Compound, System, Method, Remark, Result
near-interface V_O–S complex for SiO2 on Si0.5Ge0.5(001) pseudomorphically strained to Si, "z = 0.3 Å into Si0.5Ge0.5, with z = 0 at interface 1", HISS, one site in one model; not checked against measurements, "passivation reaction energy (negative if exothermic) exchanging atoms with orthorhombic S8 (Fermi level at mid-gap of Si0.5Ge0.5) -2.20 eV; passivation reaction energy (negative if exothermic) from H2S, releasing H2 (Fermi level at mid-gap of Si0.5Ge0.5) -1.70 eV"
"missing O atom with S added, near the boundary of amorphous Al2O3 on amorphous InGaZnO4", "within non-crystalline InGaZnO4, 2.4 Å from interface no. 1", HISS, one site in one model; a nearby site is lower; a lower state of another sort isn't counted; a lower structure may be missing; the passivant doesn't stay bonded at the defect; includes a wider rearrangement of the stack; an unsure charge correction; not checked against measurements, "passivation reaction energy with bulk orthorhombic S8 as atom reservoir (exothermic if negative), Fermi level at midgap of amorphous InGaZnO4 -3.43 eV; reaction energy of defect + H2S → passivated defect + H2 (negative if exothermic), Fermi level at mid-gap of amorphous InGaZnO4 -2.94 eV"